Simulation summary

Q: What does MACE-MPA-0+D3(BJ) (machine-learned potential) give for CsZnCl3 [Pm-3m]?
A: The polycrystalline P-wave velocity is 4.086 km s⁻¹, the vt (polycrystal) is 2.233 km s⁻¹ and the Debye temperature from elastic wave velocities is 253.9 K.